Computed values

tetragonal ZrCd$_{3}$ (space group #123) by DFT (r2SCAN) (remark: doubtful) → out-of-plane (c-axis) ρλ product 18.19 10⁻¹⁶ Ω m²
BaZnGa3 (space group I-4m2) by DFT (r2SCAN) → out-of-plane (c-axis) ρλ product 20.98 10⁻¹⁶ Ω m²